Computed values

## a-Si3N4 with 4.3 NH2/nm² and 4.3 NH/nm², reaction N-H* + HfCl4 → N-HfCl3* + HCl at a full inhibitor layer of CF3COOH (bound by CF3COOH + NH2* → C2O2F3* + NH3; 3.4 per nm²), less one molecule per cell,, 1.16 nm² cell
r2SCAN+rVV10 results
remark: one patch of a glass that a learned potential made; the slab has a lower form
QTAIM charge of the reacting N atom at the transition state: -1.70 e
QTAIM charge of the reacting H atom at the transition state: 0.43 e
QTAIM charge of the reacting Hf atom at the transition state: 2.52 e
QTAIM charge of the reacting Cl atom at the transition state: -0.59 e

## adsorbate-free GaN(10-10), reaction Ga(CH3)3(g) → Ga(CH3)2* + CH3* (dissociative adsorption; Ga(CH3)2 goes to the N atom and CH3 to the Ga atom) at two top atoms that surface each other across a trough (bare Ga and bare N), 1.32 nm² cell
r2SCAN+rVV10 results
q_B(reacting N, TS): -1.62 e
q_B(reacting C, TS): -0.47 e

## AlN(0001), with three F for every four top Al atoms, etch step *AlF + HF(g) → *AlF-F + H (on 1 N) (HF splitting its H-F bond), at a site with one N that starts bonded to Al at 1.91, Al at 1.91, Al at 1.91 and Al at 1.91 Å, 1.00 nm² cell
r2SCAN+rVV10 results
remark: the polar slab has an unscreened field; the saddle covers only a later part of the step; charges from the smooth valence density
AIM atomic charge of the reacting N at the TS geometry: -2.31 e
AIM atomic charge of the reacting Al at the TS geometry: 2.45 e
AIM atomic charge of the reacting F at the TS geometry: -0.80 e
AIM atomic charge of the reacting H at the TS geometry: 0.65 e